Calculated properties

DFT (r2SCAN) gives the (10-10) surface of RhCo3Pt2 (P-3m1) (4.6 Å film) a surface energy per unit area of 2.04 J m⁻².

PET-OMat-S (machine-learned potential) predicts that the (110) surface plane of RuFeAl2 (Fm-3m) (6.2 Å film) has a surface energy per unit area of 1.92 J m⁻².

r2SCAN+D3(BJ) gives the (010) surface plane of bismuth selenide iodide (BiSeI) (Pnma) (4.2 Å film) (remark: doubtful: it includes the strain energy of another functional's geometry) a surface energy per unit area of 0.29 J m⁻².

r2SCAN+rVV10 gives the (001) surface plane of nickel metasilicate (NiSiO3) (C2/c) (9.7 Å film) (remark: doubtful: the cells may differ in a second way, such as a distortion that only some of them made, so their differences needn't come from the stated change) a surface energy per unit area of 1.45 J m⁻².

DFT (r2SCAN) predicts that the (100) surface of Ag3AsS4 (Pmn21) (7.7 Å film) has a surface energy per unit area of 0.30 J m⁻².

DFT (r2SCAN) gives the (001) surface plane of Hf2Pt3 (I4/mmm) (7.3 Å film) a surface energy per unit area of 2.13 J m⁻².

DFT (r2SCAN) predicts that the (11-20) surface plane of ordered In0.2Ga0.8P0.8As0.2 (R3m) (3.9 Å film) has a surface energy per unit area of 0.62 J m⁻².

hybrid DFT (HSE06) gives the (110) surface of PdAgZn2 (P4/mmm) (4.0 Å film) (remark: doubtful: it includes the strain energy of another functional's geometry) a surface energy per unit area of 1.04 J m⁻².

HISS predicts that the (110) surface plane of MgY5Sc4 (P4/mmm) (7.3 Å film) (remark: doubtful: it includes the strain energy of another functional's geometry) has a surface energy per unit area of 1.08 J m⁻².

DFT (LDA) gives the (101) surface plane of NbSn2 (I4/mcm) (8.6 Å film) (remark: doubtful: it includes the strain energy of another functional's geometry) a surface energy per unit area of 1.27 J m⁻².

r2SCAN+D3(BJ)-ATM predicts that the (0001) surface plane of Fr2ThI6 (P-3m1) (13.7 Å film) has a surface energy per unit area of 0.10 J m⁻².

HSEsol+SOC gives the (100) surface of RuN2 (Pnnm) (8.1 Å film) (remark: doubtful: it includes the strain energy of another functional's geometry) a surface energy per unit area of 2.91 J m⁻².

PET-OMAD-S (machine-learned potential) predicts that the (100) surface of MgY2Ga2 (P4/mbm) (11.0 Å film) has a surface energy per unit area of 1.26 J m⁻².

DFT (r2SCAN) predicts that the (010) surface plane of ordered In0.5Ga0.5As0.75Sb0.25 (Cm) (10.6 Å film) has a surface energy per unit area of 0.46 J m⁻².

DFT (r2SCAN) gives the (100) surface plane of HfPtZn (Cmcm) (4.3 Å film) a surface energy per unit area of 1.94 J m⁻².

MACE-MPA-0 (machine-learned potential) gives the (100) surface plane of TaNb2CrN2 (P4/nmm) (6.1 Å film) a surface energy per unit area of 2.27 J m⁻².